DFT results

## Ga5NiSc6 (010) in Cmmm, 13.9 Å thick film
DFT (r2SCAN) results
average distance from each atom to its closest neighbor: 2.758 Å
slab thickness d between the centres of the outermost atoms: 11.98 Å
minimum distance between any two atoms: 2.473 Å